Calculated properties

r2SCAN predicts that CaLaIn₆ (space group Fm-3m, no. 225) has a mean atomic volume of 26.4 Å^3/atom.

derived from AMSET without the carriers' screening of phonons (r²SCAN's bands fitted to HSE06's, with spin-orbit coupling), and from the phonons' Boltzmann equation (r²SCAN+rVV10) gives CaPbSnTe₃ (space group Imm2, no. 44) (temperature: 600, bands: hse06, carriers: holes, doping: 19) a ZT_max (p-type, T = 600 K, κ_ph scaled from 300 K) of 0.82.

r²SCAN+rVV10 predicts that the (001) surface of Te2Se4 (space group P-1) has a γ_surf of 0.19 J/m².

r²SCAN+rVV10 predicts that Pb₂P₃O₁₀ (space group Cm, no. 8) has a highest plasma frequency ω_p in any direction of 1.94 eV and a plasma frequency ratio (largest/intermediate) of 1.5.

r²SCAN+U gives K4Cu3O2(BO3) (space group Pnma) a mean atomic volume of 18.1 Å^3/atom.

Boltzmann equation in r²SCAN gives RbGe₃As₃ (space group Pnma, no. 62) (temperature: 300) an isotropic average of the lattice thermal conductivity tensor at room temperature (Boltzmann transport, r2SCAN meta-GGA) of 2.13 W/m·K, a smallest eigenvalue of the κ_L tensor at room temperature (r2SCAN-BTE) of 0.44 W/m·K, a lattice thermal conductivity anisotropy ratio κ_max/κ_min at room temperature (BTE, r2SCAN) of 11.16, a r2SCAN Boltzmann-equation mean phonon linewidth relative to frequency at room temperature of 1.48 % and an off-diagonal share of the lattice thermal conductivity at room temperature from r2SCAN Boltzmann transport of 3.72 %.

PBEsol gives PdAuTlPb (space group P3m1) an incompressibility of 80 GPa.

AMSET without the carriers' screening of phonons (r²SCAN's bands fitted to HSE06's, with spin-orbit coupling) gives Cu₂Ga₂Se₃S (space group C2, no. 5) a μ_n from AMSET at 600 K and 10¹⁹ electrons/cm³ of 187 cm²/(V s).

r2SCAN predicts that Fe₂VAl (space group Fm-3m, no. 225) has a ρ_calc of 6.96 g/cm³, a decomposition energy ΔE_d (compound minus competing phases) of -49 meV per atom and a cohesive energy of 4.66 eV atom⁻¹.

r2SCAN gives NaLi₃Cu₂Sn₂ (space group R3m, no. 160) a minimum principal-axis plasma energy ħω_p,min of 5.80 eV, a plasma frequency anisotropy ω_p,mid/ω_p,max along the principal axes of 1, a solar absorptance α_s (flat surface) of 34 %, a visible light transmittance of a film 10 nm thick of 86 %, a Q_LSP (−ε′/ε″) at 633 nm of 2.08 and a reflectance at 633 nm of 68 %.

r2SCAN gives DyNiGa₄ (space group Cmcm, no. 63) (remark: 4f moments left out) a magnetization M of 0.00 μB per atom.

G0W0@r²SCAN (with r²SCAN's spin-orbit coupling added) gives SrCaAlVO₆ (space group F-43m, no. 216) a calculated spin-orbit-corrected G0W0 minimum direct gap of 2.78 eV and a lowest direct bandgap relative to the fundamental bandgap (one-shot GW with spin-orbit interaction) of 0.07 eV.

r2SCAN predicts that SrTcO₃ (space group P6₃/mmc, no. 194) has a ρ_calc of 6.03 g/cm³, a decomposition energy ΔE_d (compound minus competing phases) of 64 meV per atom and a cohesive energy of 5.68 eV atom⁻¹.

r²SCAN+rVV10 predicts that LiLa₃Y₃Al₃Se₁₄ (02-21) (space group P3, no. 143) has a γ_surf of 0.71 J/m².

r²SCAN+U predicts that WO₃ (space group Pm-3m, no. 221) has an incompressibility of 257 GPa. In experiments on WO3 (P21/c), the bulk modulus is 27 GPa.

Boltzmann equation in PET-MAD, on a structure that the potential relaxed and DFT didn't predicts that CdInSbTe (space group R3m) (temperature: 300) has an average κ_L at room temperature (MLIP, BTE) of 5.98 W/m·K, a lattice thermal conductivity (LTC) along the highest-LTC direction, MLFF-based BTE, 300 K of 6.08 W/m·K, a LTC in the most thermally resistive direction at room temperature from the phonon Boltzmann equation with MLIP force constants of 5.78 W/m·K, a ratio of largest to smallest principal lattice thermal conductivity at room temperature from the phonon Boltzmann equation with a machine-learnt potential of 1.05, an isotropic average of κ_l at room temperature in the absence of isotopic disorder (MLFF-based Boltzmann transport calculation) of 6.04 W/m·K and a mode-averaged relative phonon linewidth ⟨Γ/ω⟩ (MLFF + BTE, 300 K) of 1.57 %.